| Formula | Symmetry | Case | Functional | Result |
|---|---|---|---|---|
| Nb4AlC3 | P63/mmc | (10-10) surface plane | DFT (r2SCAN) | work function Φ 3.88 eV |
| Hf2Ta2C3 | R-3m | - | DFT-LDA | total magnetic moment per atom 0.00 Bohr magnetons per atom |
| Cs2Mg3Te4 | Ibam | - | r²SCAN+rVV10 with independent particles and HSE06's gap, at long wavelengths | long-wavelength birefringence in the independent-particle approximation 0.002; independent-particle refractive index in the long-wavelength limit 2.18 |
| CaErTe2 | R-3m | - | DFT (r2SCAN) | λep⟨(ħω)²⟩ with the r²SCAN functional 50 meV²; logarithmic average phonon frequency ω_log in r2SCAN 9.4 meV |